At the TASK level, a near-interface Mo vacancy in the amorphous HfO2/monolayer MoS2 stack (3.1 Å inside the 1L-MoS2 from interface 2, site with 6 bonds to S) (remark: one site in one model; the carrier is trapped on other atoms nearby; not converged with the cell's size; a broken-symmetry spin state; the same calculation in HSE06 missed its lab check) shows a CTL (+2/+1) referenced to the VBM of single-layer MoS2 of 0.89 eV.